r2SCAN gives the neutral point defect Cu_{Rh} (site 1 of 2) in Cu1 Rh3 (space group I4/mmm) (32-atom cell) a density of electronic states g(E) within roughly 0.4 eV on either side of the Fermi level of 1.174 states/eV per atom. LDA predicts that the point defect Ru_{Co} in Co3 Ge2 Si1 Ti3 (space group P-62m) (16.7% Ru) has a density of electronic states g(E) within roughly 0.4 eV on either side of the Fermi level of 0.772 states/eV per atom, a total magnetic moment per cell of 0.013 Bohr magnetons, a largest single-site spin moment (m_max) of 0.005 Bohr magnetons and a spin polarization near the Fermi level of 0.27 %. HSE06 predicts that Ba3CaMg2 (space group P4/mmm) has a density of electronic states g(E) within roughly 0.4 eV on either side of the Fermi level of 0.939 states/eV per atom. PBEsol+D3(BJ)+U gives Th3P4-type Gd3S4 a density of electronic states g(E) within roughly 0.4 eV on either side of the Fermi level of 0.456 states/eV per atom, a spin polarization near the Fermi level of 43.69 % and a largest single-site spin moment (m_max) of 6.963 Bohr magnetons. r2SCAN gives the point defect Sc_{Ca} in Al1 Ca4 Sn3 (space group C2/c) (1 in 16) a density of electronic states g(E) within roughly 0.4 eV on either side of the Fermi level of 0.305 states/eV per atom. HSE03 gives the point defect Pt_{Pd} (10-fold site) in As4 Co2 Pd2 Ti3 (space group Pm) (1 in 6) a density of electronic states g(E) within roughly 0.4 eV on either side of the Fermi level of 0.385 states/eV per atom. HSE06 predicts that the neutral point defect Va_{W} in Mo2 Te8 Ti1 W1 (space group P-6m2) (48-atom cell) has a density of electronic states g(E) within roughly 0.4 eV on either side of the Fermi level of 0.193 states/eV per atom. r2SCAN predicts that the point defect S_{C} (site 3 of 3) in Al2 C3 Ta1 Ti4 (space group R3m) (1 in 12) has a density of electronic states g(E) within roughly 0.4 eV on either side of the Fermi level of 0.349 states/eV per atom. r2SCAN predicts that the neutral point defect Va_{Hf} in Hf2 Pt9 Sc1 (space group P4/mmm) (24-atom cell) has a density of electronic states g(E) within roughly 0.4 eV on either side of the Fermi level of 0.611 states/eV per atom. r2SCAN+D3(BJ) predicts that the neutral point defect Va_{Te} in Te2 V3 (space group I4/mmm) (25-atom cell) has a density of electronic states g(E) within roughly 0.4 eV on either side of the Fermi level of 0.723 states/eV per atom. optPBE-vdW gives the point defect Pd_{Ru} in Ge1 P1 Ru2 Sr1 (space group I4mm) (1 in 10) a density of electronic states g(E) within roughly 0.4 eV on either side of the Fermi level of 0.381 states/eV per atom. LAK gives Ru1 Sn3 Y1 (space group I4mm) a density of electronic states g(E) within roughly 0.4 eV on either side of the Fermi level of 0.380 states/eV per atom. r2SCAN predicts that a neutral Co vacancy (next to 7 Co, 1 Cu and 4 Ni) in Co6Ni3Cu (space group Amm2) (30-atom cell) has a density of electronic states g(E) within roughly 0.4 eV on either side of the Fermi level of 0.770 states/eV per atom, a spin polarization near the Fermi level of -64.19 %, a total magnetic moment per cell of 38.26 Bohr magnetons and a largest single-site spin moment (m_max) of 2.025 Bohr magnetons. HSE06 predicts that Sb substituting for V in V (space group Im-3m) (1 in 32) has a density of electronic states g(E) within roughly 0.4 eV on either side of the Fermi level of 1.068 states/eV per atom. r2SCAN predicts that the point defect Lu_{Sc} in Al1 Mn3 Sc2 (space group R-3m) (1 in 8) has a density of electronic states g(E) within roughly 0.4 eV on either side of the Fermi level of 0.847 states/eV per atom. r2SCAN predicts that the neutral point defect Va_{Al} (8-fold site) in Al4 Co1 Ru3 (space group P4/mmm) (32-atom cell) has a density of electronic states g(E) within roughly 0.4 eV on either side of the Fermi level of 0.756 states/eV per atom. LDA gives C1 Ti1 Zr2 (space group P-6m2) (remark: doubtful: the average over energy may be far from the value at the Fermi level itself, and can even change the other way) a density of electronic states g(E) within roughly 0.4 eV on either side of the Fermi level of 0.881 states/eV per atom. r2SCAN+SOC gives the point defect W_{Ta} (next to 5 As, 3 P and 3 Ta) in As4 Mo1 P4 Ta3 (space group Cm) (1 in 9) a density of electronic states g(E) within roughly 0.4 eV on either side of the Fermi level of 0.335 states/eV per atom. HSE06 predicts that the point defect Hf_{Nb} (site 1 of 2) in Ir1 Nb1 (space group Pmma) (1 in 12) has a density of electronic states g(E) within roughly 0.4 eV on either side of the Fermi level of 0.679 states/eV per atom. HISS gives the neutral point defect Va_{Y} in Cu1 Si1 Y1 (space group P4/nmm) (24-atom cell) a density of electronic states g(E) within roughly 0.4 eV on either side of the Fermi level of 0.262 states/eV per atom. TM gives the neutral point defect Sc_{i} in Sc3 Si5 (space group P31m) (24-atom cell) (remark: doubtful: the average over energy may be far from the value at the Fermi level itself, and can even change the other way) a density of electronic states g(E) within roughly 0.4 eV on either side of the Fermi level of 0.428 states/eV per atom. r2SCAN+D3(BJ) gives Se2 Ta1 Te2 Zr1 (space group C2/m) a density of electronic states g(E) within roughly 0.4 eV on either side of the Fermi level of 0.384 states/eV per atom. PBEsol gives the point defect Pb_{Al} (site 1 of 4) in Al (space group P31m) (1 in 54) (remark: doubtful) a density of electronic states g(E) within roughly 0.4 eV on either side of the Fermi level of 0.459 states/eV per atom. SOGGA gives Au1 Ni3 O1 (space group Pm-3m) a density of electronic states g(E) within roughly 0.4 eV on either side of the Fermi level of 1.441 states/eV per atom. HSE06 gives the neutral point defect Va_{O} (site 1 of 2) in 6H-BaFeO3 (30-atom cell) a density of electronic states g(E) within roughly 0.4 eV on either side of the Fermi level of 0.007 states/eV per atom, a total magnetic moment per cell of 22 Bohr magnetons and a largest single-site spin moment (m_max) of 4.047 Bohr magnetons. HSE06 predicts that the point defect Zr_{Ta} in C2 In2 Ta1 Ti3 (space group P3m1) (1 in 4) has a density of electronic states g(E) within roughly 0.4 eV on either side of the Fermi level of 0.287 states/eV per atom. mTASK gives Pt3Ni5 (space group R3m) a density of electronic states g(E) within roughly 0.4 eV on either side of the Fermi level of 0.905 states/eV per atom, a spin polarization near the Fermi level of -66.27 % and a largest single-site spin moment (m_max) of 1.121 Bohr magnetons. r2SCAN+SOC predicts that the point defect Zr_{Hf} (18-fold site) in Hf2 Ni12 P7 (space group P-6) (1 in 4) has a density of electronic states g(E) within roughly 0.4 eV on either side of the Fermi level of 0.447 states/eV per atom. SCAN+rVV10 predicts that Bi2 Pd9 Pt1 (space group P4/mmm) has a density of electronic states g(E) within roughly 0.4 eV on either side of the Fermi level of 0.966 states/eV per atom. r2SCAN+SOC predicts that the point defect Y_{Ca} (14-fold site) in Ag2 Au1 Ca4 In1 (space group R-3m) (1 in 16) has a density of electronic states g(E) within roughly 0.4 eV on either side of the Fermi level of 0.534 states/eV per atom. PBEsol gives Ta substituting for Nb (site 3 of 3) in Nb5V (space group C2/m) (1 in 20) a density of electronic states g(E) within roughly 0.4 eV on either side of the Fermi level of 1.433 states/eV per atom. rev-vdW-DF2 gives NbV2 (space group Fd-3m) (remark: doubtful: the average over energy may be far from the value at the Fermi level itself, and can even change the other way) a density of electronic states g(E) within roughly 0.4 eV on either side of the Fermi level of 1.255 states/eV per atom.